Simulation summary

| Crystal | Space group | Case | Theory | Result | experimental value |
|---|---|---|---|---|---|
| ReMo₂WTe₈ | - | atomically thin sheet | PBE | magnetization M 0.07 Bohr magnetons per atom | - |
| cadmium selenide | P6₃/mmc, no. 194 | - | LAK | calculated VBM–CBM gap 0.73 eV | CdSe (phase not stated): band gap 1.74 eV (direct, approximate) |